Task: estimate the DFT-r2SCAN result for monoclinic Zn2Sn2PBi3 (C2).
Answer: density of states within about 0.4 eV of the Fermi level 0.069 states/eV per atom

Q: What does optB88-vdW give for Vac_{Mo} (q = 0) in orthorhombic Co3MoW2 (Pmm2) (36 atoms/cell)?
A: The density of states within about 0.4 eV of the Fermi level is 1.244 states/eV per atom, the spin polarisation near the Fermi level is -10.20 %, the net spin moment of the cell is 7.003 μB and the largest spin moment on one atom is 0.791 μB.

Task: estimate the r2SCAN+rVV10 result for orthorhombic Co2La5Ge (Fmmm).
Answer: density of states within about 0.4 eV of the Fermi level 0.862 states/eV per atom

Q: What does TM give for hexagonal Al5W (P6322)?
A: The density of states within about 0.4 eV of the Fermi level is 0.196 states/eV per atom.

Q: What does r2SCAN-L give for cubic titanium arsenide (P213)?
A: The density of states within about 0.4 eV of the Fermi level is 0.515 states/eV per atom.

Task: estimate the DFT-HSE06 result for tetragonal Zn2CuPt9 (P4/mmm).
Answer: density of states within about 0.4 eV of the Fermi level 0.605 states/eV per atom

Q: What does r2SCAN+D3(BJ) give for Cu_{i} (q = 0) in tetragonal Cu2AgY5 (I4/mcm) (32 atoms/cell)?
A: The density of states within about 0.4 eV of the Fermi level is 1.019 states/eV per atom.

Task: estimate the DFT-PBEsol result for orthorhombic Nb2TaTi3Ge4 (Amm2).
Answer: density of states within about 0.4 eV of the Fermi level 0.444 states/eV per atom and energy of mixing from Ti3Ta3Ge4 and Ti3Nb3Ge4 in the Amm2 structure 7.438 meV/atom

Task: estimate the mBEEF result for monoclinic Pt2SSe2Te (Cm).
Answer: density of states within about 0.4 eV of the Fermi level 0.180 states/eV per atom

Task: estimate the DFT-r2SCAN result for a neutral Ni vacancy (site 2 of 3) in FePt2Ni5 (Cmmm) (32-atom cell).
Answer: density of states within about 0.4 eV of the Fermi level 0.901 states/eV per atom, spin polarisation near the Fermi level -65.13 %, net spin moment of the cell 30.96 μB and largest spin moment on one atom 3.349 μB

Q: What does HISS give for monoclinic Au10VNb (C2/m) (remark: not the ground state)?
A: The density of states within about 0.4 eV of the Fermi level is 0.262 states/eV per atom, the spin polarisation near the Fermi level is -2.53 % and the largest spin moment on one atom is 2.727 μB.

Q: What does DFT-PBEsol give for Au4In7Bi (P-43m)?
A: The density of states within about 0.4 eV of the Fermi level is 0.345 states/eV per atom.

Task: estimate the AM05 result for Vac_{Al} (q = 0) (next to 4 Al, 4 Pt and 4 Ti) in orthorhombic Al3PtTi2 (Cmmm) (36 atoms/cell).
Answer: density of states within about 0.4 eV of the Fermi level 0.680 states/eV per atom

Q: What does DFT-HSE06 give for Cd_{Cu} (site 1 of 2) in tetragonal Al2Cu2NiIrTi2 (P-4m2) (sublattice concentration 1/8)?
A: The density of states within about 0.4 eV of the Fermi level is 0.411 states/eV per atom.

Q: What does r2SCAN+rVV10 give for orthorhombic Co2Y2Mg3 (Cmmm)?
A: The density of states within about 0.4 eV of the Fermi level is 0.766 states/eV per atom.

Q: What does BEEF-vdW give for VRhMn2Se8 (P-1)?
A: The density of states within about 0.4 eV of the Fermi level is 0.530 states/eV per atom, the spin polarisation near the Fermi level is 34.67 % and the largest spin moment on one atom is 2.983 μB.

Task: estimate the r2SCAN+SOC result for Hg substituting for Ga (5-fold site) in La2ZnGa3Al4 (P-4m2) (1 in 12).
Answer: density of states within about 0.4 eV of the Fermi level 0.358 states/eV per atom

Task: estimate the DFT-r2SCAN result for hexagonal Co6HfSi6 (P6/mmm).
Answer: density of states within about 0.4 eV of the Fermi level 0.511 states/eV per atom

Q: What does DFT (LDA) give for Sb_{i} (q = 0) in trigonal Au2NiSb6 (P-31m) (27 atoms/cell)?
A: The density of states within about 0.4 eV of the Fermi level is 0.500 states/eV per atom.

Task: estimate the DFT-r2SCAN result for tetragonal Ni3PdPt2Fe2 (P4mm).
Answer: density of states within about 0.4 eV of the Fermi level 0.668 states/eV per atom, spin polarisation near the Fermi level -53.94 % and largest spin moment on one atom 3.456 μB

Q: What does DFT-PBEsol give for MoRu3Al2 (Cmmm)?
A: The density of states within about 0.4 eV of the Fermi level is 0.391 states/eV per atom.

Q: What does BEEF-vdW give for Pt substituting for Rh (site 3 of 3) in Y4Rh3Pd (P4/mmm) (1 in 12)?
A: The density of states within about 0.4 eV of the Fermi level is 0.556 states/eV per atom.

Task: estimate the rev-vdW-DF2 result for Vac_{P} (q = 0) (site 2 of 3) in tetragonal Cu3AgSr2P4 (P-4m2) (30 atoms/cell).
Answer: density of states within about 0.4 eV of the Fermi level 0.342 states/eV per atom

Task: estimate the DFT-PBEsol result for Ru_{Pd} (q = 0) in rhombohedral PdRuSi4 (R-3m) (24 atoms/cell).
Answer: density of states within about 0.4 eV of the Fermi level 0.463 states/eV per atom